Simulation summary

Crystal	Space group	Theory	Result
K3Ho3US8	R-3m	r²SCAN+rVV10	magnitude of the U spin magnetic moment with spin-orbit coupling, excluding 4f moments 1.77 μ_B
Cs3Sm3NpS8	R-3m	r²SCAN+rVV10	magnitude of the Np spin magnetic moment with spin-orbit coupling, excluding 4f moments 2.78 μ_B
K3Pm3S8U	No. 166	r²SCAN+rVV10	magnitude of the U spin magnetic moment with spin-orbit coupling, excluding 4f moments 1.77 μ_B
K3NpS8Tm3	No. 166	r²SCAN+rVV10	magnitude of the Np spin magnetic moment with spin-orbit coupling, excluding 4f moments 2.77 μ_B